Computed values

Q: What does r2SCAN meta-GGA give for hexagonal MnTa<sub>4</sub>S<sub>8</sub> (space group P6<sub>3</sub>/mmc)?
A: The average Bader volume of Mn is 11.0 Å^3, the average Bader volume of Ta is 13.0 Å^3 and the average Bader volume of S is 22.5 Å^3.

Q: What does r2SCAN+U+rVV10 give for Cr3SBr4Cl3 (space group P3m1)?
A: The average Bader volume of Cr is 9.8 Å^3, the average Bader volume of S is 26.5 Å^3, the average Bader volume of Br is 29.9 Å^3 and the average Bader volume of Cl is 27.3 Å^3.

Q: What does r2SCAN+rVV10 give for triclinic ThSe<sub>4</sub>Br<sub>6</sub> (space group P-1)?
A: The average Bader volume of Th is 21.3 Å^3, the average Bader volume of Se is 26.6 Å^3 and the average Bader volume of Br is 38.5 Å^3.

Task: estimate the r2SCAN+rVV10 result for La7RhCl12 (space group R-3).
Answer: average Bader volume of La 23.8 Å^3, average Bader volume of Rh 35.6 Å^3 and average Bader volume of Cl 35.6 Å^3

Q: What does r2SCAN meta-GGA give for tetragonal Ti<sub>2</sub>WPd (space group P4/mmm)?
A: The average Bader volume of Ti is 10.1 Å^3, the average Bader volume of W is 21.6 Å^3 and the average Bader volume of Pd is 21.0 Å^3.

Q: What does r2SCAN meta-GGA give for cubic ScMgCd<sub>2</sub> (space group Fm-3m)?
A: The average Bader volume of Sc is 13.2 Å^3, the average Bader volume of Mg is 6.8 Å^3 and the average Bader volume of Cd is 31.8 Å^3.

Q: What does r2SCAN meta-GGA give for Cr3RhAs4 (space group P2/m)?
A: The average Bader volume of Cr is 11.0 Å^3, the average Bader volume of Rh is 16.1 Å^3 and the average Bader volume of As is 20.9 Å^3.

Task: estimate the r2SCAN meta-GGA result for Y2Ag7 (space group Cmcm).
Answer: average Bader volume of Y 16.7 Å^3 and average Bader volume of Ag 20.9 Å^3

Q: What does r2SCAN meta-GGA give for Sr2CuCrO3S (space group P4/nmm)?
A: The average Bader volume of Sr is 16.2 Å^3, the average Bader volume of Cu is 12.5 Å^3, the average Bader volume of Cr is 8.3 Å^3, the average Bader volume of O is 13.5 Å^3 and the average Bader volume of S is 22.9 Å^3.

Q: What does r2SCAN+U give for monoclinic BiFeO<sub>3</sub> (bismuth iron oxide) (space group Pm)?
A: The average Bader volume of Bi is 19.1 Å^3, the average Bader volume of Fe is 8.6 Å^3 and the average Bader volume of O is 13.4 Å^3.

Q: What does r2SCAN meta-GGA give for BaGeSi (space group P213)?
A: The average Bader volume of Ba is 27.6 Å^3, the average Bader volume of Ge is 27.1 Å^3 and the average Bader volume of Si is 25.3 Å^3.

Task: estimate the r2SCAN meta-GGA result for tetragonal TiFeCo<sub>2</sub> (space group P4/mmm).
Answer: average Bader volume of Ti 9.6 Å^3, average Bader volume of Fe 11.6 Å^3 and average Bader volume of Co 14.2 Å^3

Q: What does r2SCAN+rVV10 give for monoclinic SeBrCl<sub>3</sub> (space group Cc)?
A: The average Bader volume of Se is 14.6 Å^3, the average Bader volume of Br is 34.0 Å^3 and the average Bader volume of Cl is 29.2 Å^3.

Task: estimate the r2SCAN meta-GGA result for tetragonal Ag<sub>2</sub>GaSn (space group P4/mmm).
Answer: average Bader volume of Ag 18.9 Å^3, average Bader volume of Ga 17.8 Å^3 and average Bader volume of Sn 21.8 Å^3

Q: What does r2SCAN meta-GGA give for orthorhombic La<sub>2</sub>IrCuGe<sub>4</sub> (space group Amm2)?
A: The average Bader volume of La is 22.1 Å^3, the average Bader volume of Ir is 22.7 Å^3, the average Bader volume of Cu is 15.2 Å^3 and the average Bader volume of Ge is 20.5 Å^3.

Q: What does r2SCAN meta-GGA give for tetragonal Ca<sub>3</sub>VPd<sub>12</sub> (space group P4/mmm)?
A: The average Bader volume of Ca is 11.3 Å^3, the average Bader volume of V is 10.2 Å^3 and the average Bader volume of Pd is 18.2 Å^3.